Q: What does transition-state theory on r2SCAN+rVV10 give for the reaction F* + SiMe3(NMe2) → NMe2* + SiMe3F (SiMe3(NMe2) = (dimethylamino)trimethylsilane) on amorphous Al2O3 bearing 7.2 fluorine atoms per square nanometer (surface cell area 1.11 nm², p = 10 Pa) (remark: this method missed its lab check on sticking probabilities; one patch of a glass that a learned potential made; other bonds change too; the slab has a lower form)?
A: The log10 of the site-normalised net rate (s⁻¹) at 150 °C, parallel reactions not considered is -9.5, the log10 of the site-normalised net rate (s⁻¹) at 250 °C, parallel reactions not considered is -4.7, the log10 of the site-normalised net rate (s⁻¹) at 350 °C, parallel reactions not considered is -3.1 and the log10 of the site-normalised net rate (s⁻¹) at 450 °C, parallel reactions not considered is -3.0.

Task: estimate the PBE0-D3(BJ) on r2SCAN+rVV10 geometries result for the reaction Si-N + CH3OH → Si-OCH3 + H-N of one molecule with one Si-N bond in a-SiCN:H with 39 at.% H (modeled as Si36N22C28H54) (one 1.75 Å Si-N bond singled out for a low TS, attacked Si center bearing 1 H and 3 N, outgoing N attached to 3 Si with its other bonds 113° and 122° from the one that breaks) (remark: not checked against measurements; the glass is a bond-switching model).
Answer: E(pre-reaction complex) − E(empty glass) − E(free molecule) -0.57 eV

Q: What does ωB97M-V/SMD//B3LYP-D4 with no outer waters give for the aqueous species TeO2(HO2)(OH)3²⁻ (octahedral, singlet, ligand bound by 1 O, protonated at O; ligand, in any protonation state: peroxide)?
A: The HOMO energy level (E_HOMO) is -9.188 eV, the LUMO energy level (E_LUMO, potentially a diffuse state) is 0.330 eV, the solvation free energy (continuum model) is -910.1 kJ mol⁻¹ and the μ about the COM is 5.64 D.

Task: estimate the r2SCAN+rVV10 result for HfF4 on a-Si3N4 with 4.3 NH2 and 4.3 NH per nm² (not dissociated, surface concentration 0.86E14 cm-2) (remark: one small patch, and a learned potential made the glass; the surface is metastable, as it has a lower form).
Answer: adsorption-induced deformation energy of the surface 0.52 eV, adsorbate distortion energy 1.23 eV, interaction energy (E_int) of the distorted fragments, adsorbate and surface -3.95 eV, change in nonlocal dispersion energy on adsorption -0.33 eV, change in vibrational zero-point energy (ZPE) due to adsorption 0.02 eV and maximum harmonic frequency of the adsorbate 638 cm⁻¹

Task: estimate the transition-state theory on r2SCAN-D4//PBE0-D3(BJ) result for the gas-phase reaction InH2(NHtBu) → InH2(NH2) + Me2C=CH2 (remark: not checked against measurements).
Answer: base-10 logarithm of the high-pressure limiting rate constant (in s⁻¹) at 200 °C -15.2, base-10 logarithm of the high-pressure limiting rate constant (in s⁻¹) at 300 °C -10.2 and base-10 logarithm of the high-pressure limiting rate constant (in s⁻¹) at 400 °C -6.6

Q: What does r2SCAN give for an O atom (bonded to 3 In and 1 Ga; 3.82 Å from the defect) at interstitial H (charge +1; as a hydroxyl; nearest metals Zn at 2.2 Å, Ga at 2.3 Å, In at 2.4 Å, In at 2.6 Å and Zn at 2.7 Å) in InGaZnO4 in the amorphous phase (remark: such values missed their lab check; a learned potential made the glass; the sign means little, as η is near 1)?
A: The ¹⁷O QCC (C_Q) is 1.13 MHz and the quadrupole asymmetry parameter η is 0.90.

Q: What does RPBE give for Si substituting for Ti at the coincidence interface of C54 TiSi2(001) with Ta-terminated WC-type TaN(0001) (interfacial area of 1.38 nm² per antisite, 7:19 surface-cell matching, rotated 4.2°, strains of -1.2% and -1.8% applied to TaN, a the shortest and c the longest lattice axis) (remark: the same calculation in r2SCAN missed its lab check; an idealized interface, with no sites tried inside the TaN; the conductor would break within itself first)?
A: The change in work of separation per antisite atom from the Rice–Wang model, antisite on the TaN fracture surface, negative for embrittlement is -0.65 eV.

Task: estimate the r2SCAN result for the recoil ejection of H from the surface of α-quartz SiO2(0001) with 9.7 geminal silanols per nm² (kick along the outward normal to the H atom, which has 1 H-O bond to the surface and is outermost, 1.44 nm² cell at 0 K).
Answer: d(H–O) for the bond to the surface before the kick 0.98 angstrom, net Bader charge of the kicked hydrogen atom prior to recoil 0.71 e and avg. Bader charge (bonded O neighbors, pre-kick) -1.50 e